With RPBE on rescaled r²SCAN geometries, we obtain for interstitial B in orthorhombic Ni₂Si (space group Pnma) (in equilibrium with B₂H₆ and H₂ at 1 bar each, compound phases excluded) (remark: not checked against measurements) a base-10 logarithm of the solid solubility of boron at 100 °C in atoms per matrix atom of -21.1, a base-10 logarithm of the solid solubility of boron at 400 °C in atoms per matrix atom of -9.5 and a base-10 logarithm of the solid solubility of boron at 800 °C in atoms per matrix atom of -3.9.

Calculations on B trapped at a vacancy in Fe (space group Im-3m) (ferromagnetic, vacancies in equilibrium, under 1 bar each of B2H6 and H2, if no compound forms) with PBEsol on rescaled RPBE geometries (remark: not checked against measurements; beyond the dilute limit, so only a formal value) yield a base-10 logarithm of the solid solubility of boron at 100 °C in atoms per matrix atom of 0.4, a base-10 logarithm of the solid solubility of boron at 400 °C in atoms per matrix atom of 3.1 and a base-10 logarithm of the solid solubility of boron at 800 °C in atoms per matrix atom of 4.5.

With r²SCAN+rVV10 on rescaled r²SCAN geometries, we obtain for interstitial B in Mo3Si (space group Pm-3n) (under 1 bar each of B2H6 and H2, if no compound forms) (remark: not checked against measurements) a base-10 logarithm of the solid solubility of boron at 100 °C in atoms per matrix atom of -39.3, a base-10 logarithm of the solid solubility of boron at 400 °C in atoms per matrix atom of -19.1 and a base-10 logarithm of the solid solubility of boron at 800 °C in atoms per matrix atom of -9.6.